Simulation summary

We ran DFT-r2SCAN on Al$_{3}$N$_{7}$Y$_{4}$ in R3m, no. 160 and found that its frequency of the lowest Γ-point optical mode (negative values denote imaginary frequencies) is 36.82 cm⁻¹.
When Al$_{3}$V$_{2}$ in C2/m, no. 12 (-1% uniaxial strain along [001]) is calculated with DFT-r2SCAN, the frequency of the lowest Γ-point optical mode (negative values denote imaginary frequencies) is 203.4 cm⁻¹.